Relaxed structures from a DFT study of these cases:
- the reaction Sn(NH2)4* → Sn vacancy + Sn(NH2)4(g) at a top Sn atom (originally bonded to 5 O and 1 F) on fluorinated rutile SnO2(110), with 9.3 F per nm²
- the reaction Sn* + 4 F* → Sn vacancy + SnF4(g) at a top Sn atom (originally bonded to 5 O and 1 F) on fluorinated rutile SnO2(110), with 9.3 F per nm²
- the reaction Sn* + 4 F* + 4 NH3(g) → Sn vacancy + Sn(NH2)4(g) + 4 HF(g) at a top Sn atom (originally bonded to 5 O and 1 F) on fluorinated rutile SnO2(110), with 9.3 F per nm²
- a top Sn atom (originally bonded to 5 O and 1 F) carrying 4 NH2 (the surface has 4 F fewer) on fluorinated rutile SnO2(110), with 9.3 F per nm²

They can include metastable forms and reference structures, such as a clean host or a free molecule. Learned potentials proposed many of the starting structures, and made any amorphous part.

A slab (F20H8N4O84Sn48), relaxed in r2SCAN+rVV10 with the first 78 atoms held:
164
Lattice="11.7086 0 0 4.0184 10.9974 0 0 0 35" pbc="T T F"
F 2.622 1.834 6.001
F 5.241 3.667 6.001
F 7.865 5.499 6.001
F 10.487 7.33 6.001
F 13.108 9.16 6
F 4.019 10.996 6
F 7.162 0.92 6.77
F 9.783 2.751 6.77
F 12.404 4.586 6.769
F 3.317 6.419 6.77
F 5.939 8.251 6.77
F 8.559 10.085 6.769
Sn 11.705 0.003 7.896
Sn 2.618 1.837 7.897
Sn 5.239 3.67 7.898
Sn 7.86 5.502 7.898
Sn 10.481 7.336 7.897
Sn 13.102 9.168 7.897
O 9.626 0.187 8.003
O 4.697 1.655 8.011
O 12.247 2.02 8.004
O 7.318 3.487 8.01
O 3.159 3.853 8.006
O 9.939 5.321 8.011
O 5.781 5.686 8.006
O 12.56 7.154 8.012
O 8.402 7.519 8.005
O 3.473 8.987 8.01
O 11.023 9.352 8.005
O 6.094 10.82 8.011
Sn 5.851 0.004 8.1
Sn 8.472 1.837 8.101
Sn 11.093 3.67 8.098
Sn 13.714 5.503 8.1
Sn 4.627 7.336 8.1
Sn 7.248 9.169 8.099
O 7.161 0.921 9.353
O 9.782 2.755 9.352
O 12.402 4.587 9.352
O 3.316 6.42 9.352
O 5.937 8.254 9.352
O 8.558 10.087 9.352
O 11.704 0.006 9.982
O 2.617 1.838 9.983
O 5.239 3.671 9.983
O 7.86 5.503 9.983
O 10.481 7.336 9.983
O 13.102 9.17 9.983
Sn 1.308 0.92 11.277
Sn 3.929 2.753 11.277
Sn 6.55 4.586 11.278
Sn 9.171 6.419 11.278
Sn 11.792 8.252 11.277
Sn 14.413 10.085 11.277
O 9.217 0.772 11.363
Sn 7.162 0.921 11.416
O 5.106 1.071 11.364
O 11.839 2.604 11.364
Sn 9.783 2.753 11.415
O 7.727 2.903 11.363
O 2.751 4.437 11.364
Sn 12.404 4.586 11.414
O 10.348 4.736 11.364
O 5.373 6.27 11.362
Sn 3.317 6.42 11.415
O 12.969 6.569 11.362
O 7.994 8.103 11.363
Sn 5.938 8.252 11.415
O 3.882 8.402 11.363
O 10.614 9.936 11.362
Sn 8.559 10.085 11.415
O 6.503 10.235 11.362
O 11.706 0.004 12.594
O 2.618 1.837 12.595
O 5.239 3.671 12.595
O 7.86 5.504 12.595
O 10.482 7.336 12.595
O 13.102 9.169 12.594
O 7.175 0.924 13.392
O 9.793 2.742 13.449
O 8.575 10.092 13.447
O 12.409 4.562 13.464
O 3.325 6.414 13.466
O 5.934 8.242 13.46
Sn 2.622 1.837 14.637
Sn 7.858 5.513 14.645
Sn 13.095 9.145 14.634
Sn 4.019 10.989 14.623
Sn 5.902 0.03 14.74
O 9.661 0.134 14.726
O 4.668 1.689 14.673
Sn 8.444 1.845 14.728
O 12.269 1.975 14.722
O 7.291 3.547 14.668
Sn 5.242 3.661 14.664
O 3.184 3.817 14.712
O 9.917 5.354 14.699
O 5.799 5.651 14.724
O 12.542 7.159 14.65
Sn 10.496 7.326 14.657
O 8.439 7.492 14.712
O 3.451 9.003 14.718
Sn 7.259 9.171 14.736
O 11.049 9.297 14.674
O 6.077 10.848 14.682
Sn 11.088 3.664 14.778
Sn 2.007 5.491 14.778
Sn 4.63 7.326 14.798
O 7.184 0.924 15.977
O 9.738 2.784 16.045
O 8.583 10.115 16.012
O 12.391 4.585 16.092
O 3.311 6.399 16.095
O 5.975 8.258 16.076
O 2.627 1.822 16.715
O 7.866 5.518 16.722
O 13.078 9.019 16.702
O 4.063 10.93 16.695
O 5.258 3.618 16.755
O 10.536 7.319 16.755
H 8.619 0.568 16.91
N 9.127 0.654 17.809
Sn 1.309 0.9 17.937
Sn 14.437 9.95 17.862
Sn 3.944 2.696 18.027
Sn 6.582 4.554 18.013
Sn 9.194 6.416 17.963
Sn 8.664 10.157 18.009
O 11.78 2.517 18.053
Sn 9.675 2.696 18.118
O 2.757 4.361 18.096
O 5.427 6.216 18.08
O 8.079 8.143 18.12
Sn 11.795 8.264 18.123
O 3.926 8.363 18.054
O 6.537 10.264 18.144
Sn 12.381 4.541 18.174
O 10.302 4.702 18.152
Sn 3.338 6.36 18.178
O 12.95 6.568 18.19
Sn 6.003 8.229 18.162
H 8.29 0.506 18.386
O 10.55 9.761 18.446
O 4.893 1.046 18.501
O 7.768 3.088 18.48
F 2.416 1.899 19.34
F 7.854 5.702 19.337
F 15.686 10.975 19.286
F 5.173 3.728 19.35
F 10.497 7.157 19.392
O 13.186 9.358 19.405
F 12.306 4.362 20.093
F 3.362 6.416 20.092
F 5.986 8.291 20.082
H 6.833 1.143 20.239
N 9.801 1.92 20.253
H 10.767 2.029 20.563
Sn 13.046 10.931 20.749
H 9.243 2.561 20.82
N 7.161 0.588 21.031
H 10.522 10.818 21.129
H 14.58 9.281 21.894
N 14.035 10.065 22.244
H 14.655 10.681 22.755

A slab (F20H8N4O84Sn48), relaxed in r2SCAN+rVV10 with the first 78 atoms held:
164
Lattice="11.7086 0 0 4.0184 10.9974 0 0 0 35" pbc="T T F"
F 2.622 1.834 6.001
F 5.241 3.667 6.001
F 7.865 5.499 6.001
F 10.487 7.33 6.001
F 13.108 9.16 6
F 4.019 10.996 6
F 7.162 0.92 6.77
F 9.783 2.751 6.77
F 12.404 4.586 6.769
F 3.317 6.419 6.77
F 5.939 8.251 6.77
F 8.559 10.085 6.769
Sn 11.705 0.003 7.896
Sn 2.618 1.837 7.897
Sn 5.239 3.67 7.898
Sn 7.86 5.502 7.898
Sn 10.481 7.336 7.897
Sn 13.102 9.168 7.897
O 9.626 0.187 8.003
O 4.697 1.655 8.011
O 12.247 2.02 8.004
O 7.318 3.487 8.01
O 3.159 3.853 8.006
O 9.939 5.321 8.011
O 5.781 5.686 8.006
O 12.56 7.154 8.012
O 8.402 7.519 8.005
O 3.473 8.987 8.01
O 11.023 9.352 8.005
O 6.094 10.82 8.011
Sn 5.851 0.004 8.1
Sn 8.472 1.837 8.101
Sn 11.093 3.67 8.098
Sn 13.714 5.503 8.1
Sn 4.627 7.336 8.1
Sn 7.248 9.169 8.099
O 7.161 0.921 9.353
O 9.782 2.755 9.352
O 12.402 4.587 9.352
O 3.316 6.42 9.352
O 5.937 8.254 9.352
O 8.558 10.087 9.352
O 11.704 0.006 9.982
O 2.617 1.838 9.983
O 5.239 3.671 9.983
O 7.86 5.503 9.983
O 10.481 7.336 9.983
O 13.102 9.17 9.983
Sn 1.308 0.92 11.277
Sn 3.929 2.753 11.277
Sn 6.55 4.586 11.278
Sn 9.171 6.419 11.278
Sn 11.792 8.252 11.277
Sn 14.413 10.085 11.277
O 9.217 0.772 11.363
Sn 7.162 0.921 11.416
O 5.106 1.071 11.364
O 11.839 2.604 11.364
Sn 9.783 2.753 11.415
O 7.727 2.903 11.363
O 2.751 4.437 11.364
Sn 12.404 4.586 11.414
O 10.348 4.736 11.364
O 5.373 6.27 11.362
Sn 3.317 6.42 11.415
O 12.969 6.569 11.362
O 7.994 8.103 11.363
Sn 5.938 8.252 11.415
O 3.882 8.402 11.363
O 10.614 9.936 11.362
Sn 8.559 10.085 11.415
O 6.503 10.235 11.362
O 11.706 0.004 12.594
O 2.618 1.837 12.595
O 5.239 3.671 12.595
O 7.86 5.504 12.595
O 10.482 7.336 12.595
O 13.102 9.169 12.594
O 7.171 0.938 13.399
O 8.566 10.104 13.444
O 9.778 2.743 13.475
O 12.404 4.559 13.459
O 3.329 6.418 13.461
O 5.937 8.244 13.456
Sn 2.618 1.843 14.637
Sn 7.859 5.521 14.637
O 12.54 7.157 14.633
Sn 13.091 9.15 14.629
O 11.042 9.306 14.649
Sn 15.714 10.993 14.626
Sn 5.901 0.036 14.742
O 9.652 0.136 14.707
O 4.661 1.693 14.674
O 12.264 1.978 14.721
O 7.3 3.552 14.698
Sn 5.245 3.662 14.657
O 3.184 3.822 14.697
O 9.918 5.35 14.719
O 5.801 5.655 14.719
Sn 10.499 7.333 14.653
O 8.442 7.5 14.702
O 3.454 9.008 14.705
Sn 7.255 9.18 14.728
O 6.063 10.855 14.7
Sn 8.438 1.826 14.772
Sn 11.087 3.66 14.781
Sn 2.009 5.496 14.764
Sn 4.631 7.334 14.795
O 7.156 0.935 16.004
O 8.566 10.132 16.006
O 9.763 2.73 16.109
O 12.405 4.583 16.079
O 3.317 6.402 16.087
O 5.977 8.27 16.072
O 2.612 1.842 16.715
O 5.233 3.641 16.739
O 7.869 5.576 16.71
O 10.535 7.366 16.741
O 13.078 9.002 16.664
O 15.687 10.976 16.705
H 8.43 1.173 17.512
Sn 1.267 0.929 17.924
Sn 9.17 6.516 17.942
Sn 14.374 9.95 17.875
O 11.775 2.582 18.028
Sn 3.938 2.713 18.023
Sn 6.566 4.593 17.963
O 3.92 8.395 18.038
Sn 8.649 10.194 17.996
H 11.992 10.862 18.032
N 8.825 0.461 18.144
Sn 9.724 2.975 18.148
O 2.79 4.382 18.1
O 10.361 4.869 18.104
O 5.436 6.256 18.069
O 8.053 8.199 18.14
Sn 11.813 8.252 18.132
O 6.511 10.306 18.126
Sn 12.442 4.578 18.156
Sn 3.354 6.395 18.17
O 12.974 6.561 18.157
Sn 5.978 8.281 18.157
O 7.767 3.093 18.273
O 10.547 9.782 18.345
O 4.887 1.071 18.515
F 11.603 0.056 19.254
F 2.39 1.925 19.321
F 5.212 3.742 19.322
F 7.885 5.67 19.308
F 10.468 7.222 19.39
O 13.126 9.256 19.369
H 6.31 1.07 20.082
F 12.27 4.371 20.068
F 3.38 6.401 20.081
F 5.979 8.324 20.074
N 9.74 2.329 20.179
Sn 8.756 0.322 20.322
H 10.685 2.42 20.552
H 9.153 2.988 20.691
N 6.947 0.946 20.869
H 6.509 0.343 21.556
H 14.175 9.661 21.641
N 13.858 10.602 21.856
H 10.665 0.161 22.05

A slab (F20H8N4O84Sn48), relaxed in r2SCAN+rVV10 with the first 78 atoms held:
164
Lattice="11.7086 0 0 4.0184 10.9974 0 0 0 35" pbc="T T F"
F 2.622 1.834 6.001
F 5.241 3.667 6.001
F 7.865 5.499 6.001
F 10.487 7.33 6.001
F 13.108 9.16 6
F 4.019 10.996 6
F 7.162 0.92 6.77
F 9.783 2.751 6.77
F 12.404 4.586 6.769
F 3.317 6.419 6.77
F 5.939 8.251 6.77
F 8.559 10.085 6.769
Sn 11.705 0.003 7.896
Sn 2.618 1.837 7.897
Sn 5.239 3.67 7.898
Sn 7.86 5.502 7.898
Sn 10.481 7.336 7.897
Sn 13.102 9.168 7.897
O 9.626 0.187 8.003
O 4.697 1.655 8.011
O 12.247 2.02 8.004
O 7.318 3.487 8.01
O 3.159 3.853 8.006
O 9.939 5.321 8.011
O 5.781 5.686 8.006
O 12.56 7.154 8.012
O 8.402 7.519 8.005
O 3.473 8.987 8.01
O 11.023 9.352 8.005
O 6.094 10.82 8.011
Sn 5.851 0.004 8.1
Sn 8.472 1.837 8.101
Sn 11.093 3.67 8.098
Sn 13.714 5.503 8.1
Sn 4.627 7.336 8.1
Sn 7.248 9.169 8.099
O 7.161 0.921 9.353
O 9.782 2.755 9.352
O 12.402 4.587 9.352
O 3.316 6.42 9.352
O 5.937 8.254 9.352
O 8.558 10.087 9.352
O 11.704 0.006 9.982
O 2.617 1.838 9.983
O 5.239 3.671 9.983
O 7.86 5.503 9.983
O 10.481 7.336 9.983
O 13.102 9.17 9.983
Sn 1.308 0.92 11.277
Sn 3.929 2.753 11.277
Sn 6.55 4.586 11.278
Sn 9.171 6.419 11.278
Sn 11.792 8.252 11.277
Sn 14.413 10.085 11.277
O 9.217 0.772 11.363
Sn 7.162 0.921 11.416
O 5.106 1.071 11.364
O 11.839 2.604 11.364
Sn 9.783 2.753 11.415
O 7.727 2.903 11.363
O 2.751 4.437 11.364
Sn 12.404 4.586 11.414
O 10.348 4.736 11.364
O 5.373 6.27 11.362
Sn 3.317 6.42 11.415
O 12.969 6.569 11.362
O 7.994 8.103 11.363
Sn 5.938 8.252 11.415
O 3.882 8.402 11.363
O 10.614 9.936 11.362
Sn 8.559 10.085 11.415
O 6.503 10.235 11.362
O 11.706 0.004 12.594
O 2.618 1.837 12.595
O 5.239 3.671 12.595
O 7.86 5.504 12.595
O 10.482 7.336 12.595
O 13.102 9.169 12.594
O 7.156 0.938 13.4
O 8.569 10.1 13.448
O 9.775 2.757 13.455
O 12.413 4.564 13.455
O 3.339 6.402 13.463
O 5.946 8.229 13.456
Sn 2.615 1.835 14.637
Sn 5.238 3.658 14.646
Sn 7.864 5.51 14.625
O 12.547 7.166 14.645
Sn 13.096 9.163 14.647
O 11.041 9.308 14.644
Sn 15.718 10.982 14.645
O 9.663 0.152 14.679
O 4.666 1.69 14.681
Sn 8.441 1.821 14.738
O 12.26 1.973 14.726
O 7.29 3.542 14.69
O 3.184 3.817 14.716
O 9.921 5.357 14.707
Sn 10.504 7.337 14.656
O 8.441 7.488 14.721
O 3.456 9.003 14.683
Sn 7.259 9.172 14.731
O 6.066 10.847 14.699
Sn 5.903 0.032 14.759
Sn 11.09 3.665 14.758
Sn 13.717 5.5 14.772
O 5.804 5.647 14.752
Sn 4.629 7.334 14.796
O 7.195 0.919 16.012
O 9.726 2.78 16.049
O 8.565 10.132 16.012
O 12.398 4.572 16.066
O 3.313 6.406 16.09
O 5.973 8.267 16.069
O 2.619 1.807 16.713
O 5.251 3.597 16.748
O 7.888 5.5 16.706
O 10.551 7.364 16.743
O 13.068 9.118 16.675
O 15.692 10.937 16.735
H 8.395 0.649 17.329
Sn 1.283 0.886 17.931
Sn 6.511 4.651 17.905
Sn 9.206 6.464 17.927
O 11.823 2.555 18.016
Sn 3.91 2.698 18.025
Sn 14.364 9.969 18.017
Sn 8.643 10.166 18.009
N 9.11 0.738 18.087
Sn 9.774 2.746 18.075
O 2.779 4.371 18.103
Sn 12.405 4.567 18.143
O 10.303 4.74 18.083
O 5.387 6.258 18.052
O 12.939 6.539 18.11
O 8.053 8.141 18.076
Sn 11.811 8.312 18.144
O 3.935 8.397 18.061
Sn 3.292 6.428 18.178
Sn 5.983 8.263 18.156
O 6.534 10.275 18.159
O 4.885 1.071 18.506
O 7.746 3.203 18.542
O 10.494 9.774 18.456
H 8.544 0.552 18.92
F 11.687 0.052 19.321
F 2.398 1.904 19.33
F 7.843 5.709 19.303
O 13.155 9.14 19.349
F 5.256 3.711 19.357
F 10.481 7.143 19.373
H 6.313 0.756 20.039
F 12.213 4.407 20.069
F 3.403 6.312 20.084
F 6.056 8.217 20.075
N 9.779 2.712 20.292
H 10.247 1.881 20.649
Sn 7.676 2.797 20.563
H 10.339 3.51 20.609
N 6.913 0.98 20.836
H 7.588 0.229 20.947
H 7.359 5.173 21.437
N 7.211 4.249 21.832
H 6.239 4.19 22.121

A slab (F20H8N4O84Sn48), relaxed in r2SCAN+rVV10 with the first 78 atoms held:
164
Lattice="11.7086 0 0 4.0184 10.9974 0 0 0 35" pbc="T T F"
F 2.622 1.834 6.001
F 5.241 3.667 6.001
F 7.865 5.499 6.001
F 10.487 7.33 6.001
F 13.108 9.16 6
F 4.019 10.996 6
F 7.162 0.92 6.77
F 9.783 2.751 6.77
F 12.404 4.586 6.769
F 3.317 6.419 6.77
F 5.939 8.251 6.77
F 8.559 10.085 6.769
Sn 11.705 0.003 7.896
Sn 2.618 1.837 7.897
Sn 5.239 3.67 7.898
Sn 7.86 5.502 7.898
Sn 10.481 7.336 7.897
Sn 13.102 9.168 7.897
O 9.626 0.187 8.003
O 4.697 1.655 8.011
O 12.247 2.02 8.004
O 7.318 3.487 8.01
O 3.159 3.853 8.006
O 9.939 5.321 8.011
O 5.781 5.686 8.006
O 12.56 7.154 8.012
O 8.402 7.519 8.005
O 3.473 8.987 8.01
O 11.023 9.352 8.005
O 6.094 10.82 8.011
Sn 5.851 0.004 8.1
Sn 8.472 1.837 8.101
Sn 11.093 3.67 8.098
Sn 13.714 5.503 8.1
Sn 4.627 7.336 8.1
Sn 7.248 9.169 8.099
O 7.161 0.921 9.353
O 9.782 2.755 9.352
O 12.402 4.587 9.352
O 3.316 6.42 9.352
O 5.937 8.254 9.352
O 8.558 10.087 9.352
O 11.704 0.006 9.982
O 2.617 1.838 9.983
O 5.239 3.671 9.983
O 7.86 5.503 9.983
O 10.481 7.336 9.983
O 13.102 9.17 9.983
Sn 1.308 0.92 11.277
Sn 3.929 2.753 11.277
Sn 6.55 4.586 11.278
Sn 9.171 6.419 11.278
Sn 11.792 8.252 11.277
Sn 14.413 10.085 11.277
O 9.217 0.772 11.363
Sn 7.162 0.921 11.416
O 5.106 1.071 11.364
O 11.839 2.604 11.364
Sn 9.783 2.753 11.415
O 7.727 2.903 11.363
O 2.751 4.437 11.364
Sn 12.404 4.586 11.414
O 10.348 4.736 11.364
O 5.373 6.27 11.362
Sn 3.317 6.42 11.415
O 12.969 6.569 11.362
O 7.994 8.103 11.363
Sn 5.938 8.252 11.415
O 3.882 8.402 11.363
O 10.614 9.936 11.362
Sn 8.559 10.085 11.415
O 6.503 10.235 11.362
O 11.706 0.004 12.594
O 2.618 1.837 12.595
O 5.239 3.671 12.595
O 7.86 5.504 12.595
O 10.482 7.336 12.595
O 13.102 9.169 12.594
O 7.16 0.915 13.398
O 5.938 8.251 13.446
O 9.755 2.758 13.45
O 12.395 4.602 13.46
O 3.295 6.427 13.456
O 8.588 10.103 13.459
Sn 2.613 1.851 14.628
Sn 7.843 5.511 14.635
Sn 10.484 7.332 14.641
Sn 0.01 0.008 14.652
O 9.68 0.151 14.689
O 4.658 1.693 14.679
O 12.262 1.993 14.662
O 7.282 3.544 14.712
Sn 5.234 3.658 14.66
Sn 11.081 3.666 14.742
O 3.179 3.842 14.688
O 9.902 5.353 14.716
O 5.783 5.652 14.702
O 12.542 7.19 14.73
Sn 4.617 7.332 14.745
O 8.425 7.489 14.689
O 3.459 9.02 14.725
Sn 7.268 9.184 14.719
Sn 13.1 9.185 14.653
O 11.049 9.297 14.692
O 6.081 10.851 14.687
Sn 5.9 0.038 14.792
Sn 8.427 1.807 14.753
Sn 13.702 5.503 14.79
O 7.185 0.919 16.012
O 9.766 2.73 16.017
O 5.977 8.227 16.025
O 12.37 4.579 16.089
O 3.317 6.43 16.076
O 8.591 10.059 16.053
O 0.06 0.043 16.749
O 2.582 1.895 16.664
O 7.809 5.547 16.719
O 10.459 7.326 16.73
O 13.097 9.219 16.737
O 5.191 3.659 16.769
Sn 1.372 0.969 18.039
F 5.017 1.099 17.97
Sn 9.671 2.666 18.014
Sn 3.816 2.806 18.019
Sn 6.557 4.54 17.996
Sn 9.16 6.381 17.961
Sn 5.942 8.25 18.046
Sn 11.773 8.296 17.985
O 3.87 8.464 18.034
O 6.552 10.217 18.041
Sn 14.417 10.161 17.978
O 2.708 4.498 18.114
O 10.261 4.696 18.127
O 5.391 6.242 18.12
Sn 3.277 6.47 18.141
O 12.911 6.628 18.097
Sn 8.656 10.054 18.069
O 11.779 2.584 18.175
Sn 12.338 4.589 18.181
O 8.014 8.061 18.248
O 7.804 3.106 18.428
O 10.552 9.734 18.44
O 9.469 0.787 18.511
O 2.703 1.773 19.309
F 5.189 3.667 19.34
F 13.191 9.107 19.319
F 7.797 5.674 19.371
F 10.475 7.147 19.356
F 4.237 10.832 19.387
H 3.748 0.367 20.146
F 12.298 4.657 20.103
F 3.454 6.587 20.075
N 5.77 8.386 20.228
N 8.345 10.503 20.186
H 5.02 9.069 20.353
H 5.365 7.499 20.545
H 9.258 10.747 20.569
H 9.504 7.506 21.104
Sn 7.435 9.012 21.348
N 8.892 7.765 21.873
H 8.559 6.911 22.306
H 5.835 10.413 22.835
N 6.53 9.695 23.003
H 7.176 10.042 23.701

A slab (F20H8N4O84Sn48), relaxed in r2SCAN+rVV10 with the first 78 atoms held:
164
Lattice="11.7086 0 0 4.0184 10.9974 0 0 0 35" pbc="T T F"
F 2.622 1.834 6.001
F 5.241 3.667 6.001
F 7.865 5.499 6.001
F 10.487 7.33 6.001
F 13.108 9.16 6
F 4.019 10.996 6
F 7.162 0.92 6.77
F 9.783 2.751 6.77
F 12.404 4.586 6.769
F 3.317 6.419 6.77
F 5.939 8.251 6.77
F 8.559 10.085 6.769
Sn 11.705 0.003 7.896
Sn 2.618 1.837 7.897
Sn 5.239 3.67 7.898
Sn 7.86 5.502 7.898
Sn 10.481 7.336 7.897
Sn 13.102 9.168 7.897
O 9.626 0.187 8.003
O 4.697 1.655 8.011
O 12.247 2.02 8.004
O 7.318 3.487 8.01
O 3.159 3.853 8.006
O 9.939 5.321 8.011
O 5.781 5.686 8.006
O 12.56 7.154 8.012
O 8.402 7.519 8.005
O 3.473 8.987 8.01
O 11.023 9.352 8.005
O 6.094 10.82 8.011
Sn 5.851 0.004 8.1
Sn 8.472 1.837 8.101
Sn 11.093 3.67 8.098
Sn 13.714 5.503 8.1
Sn 4.627 7.336 8.1
Sn 7.248 9.169 8.099
O 7.161 0.921 9.353
O 9.782 2.755 9.352
O 12.402 4.587 9.352
O 3.316 6.42 9.352
O 5.937 8.254 9.352
O 8.558 10.087 9.352
O 11.704 0.006 9.982
O 2.617 1.838 9.983
O 5.239 3.671 9.983
O 7.86 5.503 9.983
O 10.481 7.336 9.983
O 13.102 9.17 9.983
Sn 1.308 0.92 11.277
Sn 3.929 2.753 11.277
Sn 6.55 4.586 11.278
Sn 9.171 6.419 11.278
Sn 11.792 8.252 11.277
Sn 14.413 10.085 11.277
O 9.217 0.772 11.363
Sn 7.162 0.921 11.416
O 5.106 1.071 11.364
O 11.839 2.604 11.364
Sn 9.783 2.753 11.415
O 7.727 2.903 11.363
O 2.751 4.437 11.364
Sn 12.404 4.586 11.414
O 10.348 4.736 11.364
O 5.373 6.27 11.362
Sn 3.317 6.42 11.415
O 12.969 6.569 11.362
O 7.994 8.103 11.363
Sn 5.938 8.252 11.415
O 3.882 8.402 11.363
O 10.614 9.936 11.362
Sn 8.559 10.085 11.415
O 6.503 10.235 11.362
O 11.706 0.004 12.594
O 2.618 1.837 12.595
O 5.239 3.671 12.595
O 7.86 5.504 12.595
O 10.482 7.336 12.595
O 13.102 9.169 12.594
O 7.165 0.893 13.402
O 9.751 2.76 13.449
O 5.956 8.236 13.446
O 12.392 4.608 13.459
O 3.293 6.426 13.455
O 8.598 10.082 13.469
Sn 2.618 1.846 14.632
Sn 7.845 5.504 14.648
Sn 10.481 7.316 14.642
Sn 13.118 9.198 14.614
Sn 0.02 0.008 14.656
O 9.69 0.163 14.656
O 4.662 1.686 14.658
O 12.267 1.993 14.663
O 7.277 3.535 14.71
Sn 5.229 3.65 14.656
Sn 11.079 3.659 14.738
O 3.176 3.84 14.685
O 9.904 5.345 14.693
O 5.782 5.644 14.726
Sn 4.618 7.332 14.743
O 8.429 7.483 14.711
O 3.468 9.023 14.683
Sn 7.27 9.179 14.747
O 6.089 10.849 14.676
Sn 5.895 0.032 14.803
Sn 8.427 1.802 14.757
Sn 13.7 5.5 14.788
O 12.541 7.199 14.759
O 11.057 9.281 14.763
O 7.189 0.905 16.02
O 9.763 2.733 16.019
O 5.936 8.255 16.022
O 12.358 4.582 16.087
O 3.289 6.451 16.07
O 8.599 10.071 16.085
O 2.605 1.873 16.665
O 7.851 5.504 16.73
O 13.193 9.293 16.673
O 0.074 0.049 16.753
O 5.176 3.598 16.762
O 10.481 7.244 16.761
Sn 11.87 8.331 17.764
Sn 9.656 2.668 18.02
Sn 6.533 4.522 17.951
O 5.352 6.222 18.032
Sn 9.143 6.381 18.038
Sn 14.467 10.187 18.027
Sn 1.386 0.968 18.055
F 5.016 1.032 18.093
Sn 3.815 2.78 18.052
O 2.692 4.489 18.101
Sn 3.275 6.453 18.139
O 12.889 6.637 18.104
O 7.959 8.026 18.051
Sn 5.912 8.241 18.057
O 3.857 8.459 18.066
Sn 8.626 10.005 18.118
O 6.534 10.211 18.069
O 11.765 2.583 18.179
Sn 12.334 4.569 18.175
O 10.255 4.699 18.175
O 7.793 3.107 18.424
O 9.451 0.786 18.5
O 10.519 9.484 18.513
F 13.174 9.105 19.25
O 2.661 1.815 19.322
F 5.181 3.683 19.331
F 7.614 5.66 19.36
F 4.235 10.851 19.399
N 9.735 7.128 20.012
H 10.389 7.91 19.971
F 12.227 4.791 20.09
F 3.459 6.546 20.069
N 5.998 8.166 20.228
N 8.427 9.909 20.244
H 5.352 7.424 20.517
H 10.15 6.385 20.578
H 5.585 9.035 20.571
H 7.716 10.564 20.571
H 9.295 10.22 20.678
Sn 7.972 7.901 21.084
H 7.291 5.454 21.679
N 7.839 6.176 22.131
F 8.213 8.906 22.73
H 7.443 6.36 23.047
